DFT results

Within DFT-PBEsol, Cu$_{\mathrm{Y}}^{0}$ in CuY$_{3}$Mg$_{3}$Si$_{2}$ [P$\bar{6}$2m] (27-site supercell, all Δμ = 0 relative to the elemental phases) is found to have a formation energy of 2.84 eV.
Within rVV10, a vanadium-for-Hf substitution in HfCl$_{2}$Br$_{2}$ [P2/c] (1 in every 6 substituted) is found to have a net spin moment of the cell of 1 μB and a largest spin moment on one atom of 0.986 μB.
CrSc$_{2}$F$_{8}$ [C2/m] was studied in DFT-HSE06, where its formation energy equals -3.76 eV/atom.
Within optB86b-vdW, C40 VSi$_{2}$ [P6$_{4}$22] is found to have a density of states within about 0.4 eV of the Fermi level of 0.468 states/eV per atom.